Simulation summary

ordered IrSi$_{0.25}$Ge$_{0.75}$ (space group R3) by r2SCAN meta-GGA => c$_{44}$ 71.66 GPa, Poisson's ratio (Voigt–Reuss–Hill average) 0.370, longitudinal acoustic velocity (polycrystalline average) 4.632 km/s, polycrystalline transverse sound velocity 2.103 km/s, Θ$_{D}$ (elastic) 291.4 K
BaSrSi4 (space group I-4m2), +1.5% biaxial strain in the (001) plane by PET-OMAD-S (machine-learned potential) => atomic volume 24 Å³ per atom
CoGe (space group Pm-3m), on the lattice of CoFe by GGA-PBEsol (remark: doubtful) => net spin moment 0.3 μB per atom
ordered Ge$_{0.5}$Si$_{0.5}$O$_{2}$ (space group Cmmm), +2.4% biaxial strain in the (001) plane, other dimensions held by GW (G₀W₀@LDA) => calculated electronic band gap 4.8 eV